DFT results

transition-state theory on HSE06-D3(BJ)//r²SCAN+rVV10 gives the reaction O-H* + Ru(acac)3 → O-Ru(acac)2* + Hacac (Ru(acac)3 = tris(acetylacetonato)ruthenium) at a full inhibitor layer of bis(dimethylamino)dimethylsilane (bound by SiMe2(NMe2)2 + H* → SiC4H12N* + C2H7N; 2.1 per nm²), less one molecule per cell, on amorphous SiO2 surface with an OH density of 4.1 nm⁻² (1.45 nm² supercell, gas pressure 10 Pa) (remark: not checked against measurements; one patch of a glass that a learned potential made; the reference layer relaxed to a lower form; the slab has a lower form; with estimated vibrations) a log10 of the first-order rate constant for desorption of the gaseous product in s⁻¹ at 250 °C of 9.4.

transition-state theory on optB88-vdW//r²SCAN+rVV10 predicts that the reaction Mo(C6H6)2 → C12H11Mo* + H* (by C-H scission) at a full inhibitor layer of aniline (bound by aniline → C6H6N* + ½ H2; 2.7 per nm²) on bare W(110) (1.48 nm² cell, gas at 10 Pa) (remark: not checked against measurements; a structure isn't fully relaxed; assumes that the H is carried off; the inhibitors move aside, over an unknown barrier; with estimated vibrations) has a log10(r_net / s⁻¹) per site at 150 °C, competing reactions neglected of -4.7, a log10(r_net / s⁻¹) per site at 250 °C, competing reactions neglected of -3.9 and a log10(r_net / s⁻¹) per site at 350 °C, competing reactions neglected of -3.4.

transition-state theory on ωB97M-V//r²SCAN+rVV10 predicts that H2 adsorbed on AlN(0001), with NH2 on three in four of the top Al atoms and NH3 on the rest, carrying the product of Mo(MeCp)(CO)2(NO) → Mo(MeCp)(CO)(NO)* + CO (1.00 nm² supercell, gas pressure 10 Pa) (remark: not checked against measurements; the polar slab has an unscreened field) has a lg θeq for molecular adsorption at 250 °C, with no reactions considered of -6.9.

transition-state theory on ωB97M-V//r²SCAN+rVV10 predicts that the reaction C8H18O3P* + H* → C8H18 + HO3P* at a full inhibitor layer of octylphosphonic acid (bound by OctPO3H2 + NH2* → PC8H18O3* + NH3; 4.3 per nm²) on a-Si3N4 with 4.3 NH2/nm² and 4.3 NH/nm² (lateral cell area: 1.16 nm²) (remark: r2SCAN+rVV10 missed its lab check on layers' densities and losses; its edge-sharing tetrahedra may be unusually reactive; one patch of a glass that a learned potential made; other bonds change too; the slab has a lower form) has a lg(k_rev/s⁻¹), T = 250 °C of 9.5.

rev-vdW-DF2//r²SCAN+rVV10 gives GaCl3 adsorbed on a full inhibitor layer of butanethiol (bound by BuSH → C4H9S* + ½ H2; 5.6 per nm²), less one molecule per cell, on clean (100)-oriented TiN surface (lateral cell area: 1.78 nm²) (remark: not checked against measurements; the reference layer relaxed to a lower form) a molecular adsorption energy, E(surface + molecule) − E(surface) − E(molecule) of -0.42 eV.

rev-vdW-DF2//r²SCAN+rVV10 predicts that the reaction O-H* + Ru(EtCp)(dmpd) → O-Ru(EtCp)* + Hdmpd (Ru(EtCp)(dmpd) = (2,4-dimethylpentadienyl)(ethylcyclopentadienyl)ruthenium) on amorphous MoO3 with 4.1 OH per nm² (a model of molybdenum's native oxide) (1.46 nm² cell) (remark: not checked against measurements; one patch of a glass that a learned potential made) has a reaction energy from the separated reactants to the separated products of 0.03 eV.

rev-vdW-DF2//r²SCAN+rVV10 predicts that the reaction CoCp2 → Co(C5H5)* + C5H5* (CoCp2 = bis(cyclopentadienyl)cobalt) on amorphous HfO2 with 6.7 OH per nm² (1.19 nm² cell) (remark: not checked against measurements; a structure isn't fully relaxed; its electronic state is in doubt; one patch of a glass that a learned potential made) has a reaction energy to the adsorbed products, relative to the separated reactants of 1.11 eV.

HSE06-D3(BJ)//r²SCAN+rVV10 gives the reaction O-H* + HfCl4 → O-HfCl3* + HCl at a full inhibitor layer of (dimethylamino)trimethylsilane (bound by SiMe3(NMe2) + H* → SiC3H9* + C2H7N; 2.8 per nm²) on ZnO(0001) (wurtzite, hydroxylated, bridging OH 5.6/nm²) (lateral cell area: 1.44 nm²) (remark: not checked against measurements; a surface atom is drawn up, over an unknown barrier; from a constrained structure, not a true saddle; other bonds change too; the polar slab has an unscreened field; the top may be a constrained point on the way into the layer) a transition-state energy relative to the separated reactants of 0.09 eV and an increase in TS energy caused by the inhibitor, relative to the uninhibited surface, each at its best site of 3.22 eV.

transition-state theory on rev-vdW-DF2//r²SCAN+rVV10 predicts that the reaction Hf(NMe2)4 → C8H23HfN4* + H* (by C-H scission; Hf(NMe2)4 = tetrakis(dimethylamido)hafnium) at a full inhibitor layer of acetic acid (bound by AcOH → C2H3O2* + H*; 3.2 per nm²), less one molecule per cell, on bare TiSi2 (C54) (001) (1.57 nm² supercell, gas pressure 10 Pa) (remark: not checked against measurements; assumes that the H is carried off; the slab has a lower form; with estimated vibrations) has a log10(r_net / s⁻¹) per site at 150 °C, competing reactions neglected of -4.2, a log10(r_net / s⁻¹) per site at 250 °C, competing reactions neglected of -2.6 and a log10(r_net / s⁻¹) per site at 350 °C, competing reactions neglected of -3.3.

r²SCAN+rVV10 predicts that the reaction Hf(NMe2)4 → C8H23HfN4* + H* (by C-H scission, on the surface's metal atoms; Hf(NMe2)4 = tetrakis(dimethylamido)hafnium) on bare TaN(100) (cubic, distorted) (lateral cell area: 1.54 nm²) (remark: this method missed its lab check on barriers; a structure isn't fully relaxed; the ideal slab's distortion is peculiar to this cell) has a transition-state energy relative to the separated reactants of -3.43 eV.

transition-state theory on rev-vdW-DF2//r²SCAN+rVV10 gives H2 adsorbed on a-TiO2 (4.1 OH/nm²) bearing O-MoH(C5H5)2* formed by O-H* + Cp2MoH2 → O-MoH(C5H5)2* + H2 (1.46 nm² supercell, gas pressure 10 Pa) (remark: not checked against measurements; one patch of a glass that a learned potential made) a lg θeq for molecular adsorption at 250 °C, with no reactions considered of -7.1.

transition-state theory on rev-vdW-DF2//r²SCAN+rVV10 (no better than guessing on published processes) gives the initial uptake of MoOCl4 with no inhibitor on bare Ru(10-10) surface relative to amorphous SiO2 with 4.1 OH nm⁻² (precursor partial pressure 10 Pa) (remark: this method missed its lab check on sticking probabilities; first steps on ideal surfaces, not a film's selectivity; one patch of a glass that a learned potential made; the slab has a lower form; this approach missed its lab check on selectivity; uptake on Ru(10-10) may be too high) a log10 of the Ru(10-10)/SiO2 uptake rate ratio at 250 °C of 2.3, a log10 of the Ru(10-10)/SiO2 uptake rate ratio at 400 °C of 2.9 and a log10 of the Ru(10-10)/SiO2 uptake rate ratio at 550 °C of 3.2.

r²SCAN+rVV10 gives the reaction Ta(NMe2)5 → Ta(NMe2)4* + NMe2* (Ta(NMe2)5 = pentakis(dimethylamido)tantalum) at a full inhibitor layer of aniline (bound by aniline → C6H6N* + ½ H2; 5.4 per nm²) on clean Cu(111) (lateral cell area: 1.48 nm²) (remark: a surface atom is drawn up, over an unknown barrier; an unconfirmed saddle) a net Bader charge of the reacting Cu atom at the TS of 0.50 e, a net Bader charge of the reacting Ta atom at the TS of 2.49 e and a net Bader charge of the reacting N atom at the TS of -1.15 e.

transition-state theory on r²SCAN+rVV10 gives the reaction [C6H5N]H* + Hf(NMe2)4 → [C6H5N]Hf(NMe2)3* + HNMe2 (Hf(NMe2)4 = tetrakis(dimethylamido)hafnium) at a full inhibitor layer of aniline (bound by aniline → C6H6N* + ½ H2; 4.0 per nm²) on Ru(0001), with a quarter layer of O in hcp hollows (2×2) (1.76 nm² cell, gas at 10 Pa) (remark: not checked against measurements; from a constrained structure, not a true saddle; the final products' energy is unknown; with estimated vibrations) a log10(r_net / s⁻¹) per site at 150 °C, competing reactions neglected of -47.4, a log10(r_net / s⁻¹) per site at 250 °C, competing reactions neglected of -39.4 and a log10(r_net / s⁻¹) per site at 350 °C, competing reactions neglected of -33.9.

HSE06-D3(BJ)//r²SCAN+rVV10 gives the reaction Mo(PhEt)2 → C16H19Mo* + H* (by C-H scission; Mo(PhEt)2 = bis(ethylbenzene)molybdenum) on w-CoO(0001) with a bridging OH density of 5.7 × 10¹⁴ cm⁻² (Co native oxide model) (lateral cell area: 1.40 nm²) (remark: r2SCAN+rVV10 missed its lab check on barriers; a lower path may exist; a spin crossing wasn't calculated; a structure isn't fully relaxed) an activation energy from the adsorbed state of 2.46 eV and a transition-state energy relative to the separated reactants of 1.37 eV.

rev-vdW-DF2//r²SCAN+rVV10 predicts that the reaction HfCp2Me2 → HfC6H8* + C5H5* + CH3* (in which further bonds part too; HfCp2Me2 = bis(cyclopentadienyl)dimethylhafnium) on clean Mo(110) (lateral cell area: 1.12 nm²) (remark: not checked against measurements; other bonds change too) has a ΔE, separated reactants → adsorbed products, annealed surface of -3.38 eV.

rev-vdW-DF2//r²SCAN+rVV10 predicts that the reaction Ru(chd)(CO)2* + H2 → Ru(chd)(CO)2(H2) (which leaves the surface) on amorphous Ta2O5 surface with 4.7 OH per nm², after dissociative adsorption Ru(chd)(CO)3 → Ru(chd)(CO)2* + CO (lateral cell area: 1.27 nm²) (remark: not checked against measurements; one patch of a glass that a learned potential made; the precursor's own reaction is doubtful; the saddle may be that of another motion; the slab has a lower form) has an activation energy from the adsorbed state of 0.55 eV and a transition-state energy relative to the separated reactants of 0.47 eV.

rev-vdW-DF2//r²SCAN+rVV10 gives the reaction O-H* + ZnEt2 → O-ZnEt* + C2H6 (ZnEt2 = diethylzinc) at a full inhibitor layer of (dimethylamino)trimethylsilane (bound by SiMe3(NMe2) + H* → SiC3H9* + C2H7N; 2.7 per nm²), less one molecule per cell, on amorphous Al2O3 surface with an OH density of 7.2 nm⁻² (lateral cell area: 1.11 nm²) (remark: not checked against measurements; one patch of a glass that a learned potential made; the slab has a lower form) a transition-state energy relative to the separated reactants of -0.55 eV, an activation energy from the adsorbed state of 0.42 eV, an increase in TS energy caused by the inhibitor, relative to the uninhibited surface, each at its best site of -0.13 eV, a reaction energy to the adsorbed products, relative to the separated reactants of -2.33 eV and a reaction energy from the separated reactants to the separated products of -1.95 eV.

RPBE//r²SCAN+rVV10 predicts that the reaction Co(CO)3(NO) → O* + C3CoNO3* on clean Co(0001) (lateral cell area: 0.84 nm²) (remark: r2SCAN+rVV10 missed its lab check on barriers) has an activation energy from the adsorbed state of 0.84 eV and a transition-state energy relative to the separated reactants of 0.23 eV.

r²SCAN+rVV10 predicts that the reaction [C6H5N]H* + Hf(NMe2)4 → [C6H5N]Hf(NMe2)3* + HNMe2 (Hf(NMe2)4 = tetrakis(dimethylamido)hafnium) at a full inhibitor layer of aniline (bound by aniline → C6H6N* + H*; 2.7 per nm²), less one molecule per cell, on bare (010) surface plane of NiSi (Pnma indexing, shortest cell edge along b) (lateral cell area: 1.13 nm²) (remark: the slab has a lower form) has a smaller reactive H-N separation at the transition state of 1.28 angstrom, a larger reactive H-N separation at the transition state of 1.36 angstrom, a smaller reactive Hf-N separation at the transition state of 2.20 angstrom and a larger reactive Hf-N separation at the transition state of 3.88 angstrom.

transition-state theory on optB88-vdW//r²SCAN+rVV10 gives the reaction Mo(MeCp)(CO)2(NO) → Mo(CO)2(NO)* + MeCp* (Mo(MeCp)(CO)2(NO) = dicarbonyl(methylcyclopentadienyl)(nitrosyl)molybdenum) on model native oxide of W: a-WO3, 4.1 OH nm⁻² (1.46 nm² supercell, gas pressure 10 Pa) (remark: r2SCAN+rVV10 missed its lab check on sticking probabilities; from a constrained structure, not a true saddle; one patch of a glass that a learned potential made; the product can fall back, so it assumes a further step that takes 1 s; with estimated vibrations) a log10(r_net / s⁻¹) per site at 150 °C, competing reactions neglected of -14.3, a log10(r_net / s⁻¹) per site at 250 °C, competing reactions neglected of -14.3, a log10(r_net / s⁻¹) per site at 350 °C, competing reactions neglected of -14.3 and a log10(r_net / s⁻¹) per site at 450 °C, competing reactions neglected of -14.3.